DFT results

r2SCAN meta-GGA predicts that CaZn10In (Pmmm) has a minimum Zn–Zn interatomic distance of 2.53 angstrom, a shortest Zn–In bond length of 2.89 angstrom and a shortest Ca–Zn bond length of 3.12 angstrom.

r2SCAN meta-GGA predicts that Pu2O2Cl (P-3m1) has a shortest Pu–O bond length of 2.32 angstrom and a shortest Pu–Cl bond length of 3.14 angstrom.

r2SCAN meta-GGA gives Ca3InSn2 (P4/mmm) a shortest Ca–Sn bond length of 3.29 angstrom and a shortest Ca–In bond length of 3.32 angstrom.

r2SCAN+U gives CsV2O5 (P21/c) a shortest V–O bond length of 1.61 angstrom and a shortest Cs–O bond length of 3.10 angstrom.